Calculations on a Te atom occupying a Sb lattice site (Te_Sb) in gallium(III) antimonide (1/16 substitution) with r²SCAN yield an a-axis length of 6.162 Å, an average distance from the impurity site to the 4 nearest atoms of 2.764 Å and a ΔV_atom/V_atom of 1.471 %.

With r²SCAN, we obtain for Ca₂MgCu₄Ga₃ (C222, no. 21) an a-axis length of 5.892 Å, a lattice constant b of 5.904 Å and a c-axis length of 10.39 Å.